[HISS] N on O's site in amorphous In-Zn oxide (In:Zn = 1:1), at an O site originally bonded to Zn at 1.95 Å, In at 2.05 Å, In at 2.11 Å, Fermi level at the conduction band minimum, against ½N2 and ½O2 (remark: a learned potential made the glass; not checked against measurements, and a related check on crystals missed; a single hole may be bound too weakly; one site in one model): defect formation energy E^f[X^q] for q = 0 = 4.63 eV
[optB88-vdW//rev-vdW-DF2] Ir(Me-amd) adsorbed on Ir(111), Me-amd: N,N'-dimethylacetamidinate (remark: the same calculation in rev-vdW-DF2 missed its lab check): E_f (vs. Ir(s), CH4(g), NH3(g), H2(g)) = 4.04 eV
[optB88-vdW//rev-vdW-DF2] atomic N on the mixed Al/Ir-terminated IrAl(110) surface (remark: the same calculation in rev-vdW-DF2 missed its lab check): ΔE_f [NH3(g)/H2(g) reference] = 0.79 eV
[rev-vdW-DF2] CH2C(O)CHCCHCH adsorbed on Rh(111) (remark: this method missed its lab check): formation energy relative to CH4(g), H2O(g) and H2(g) = 5.51 eV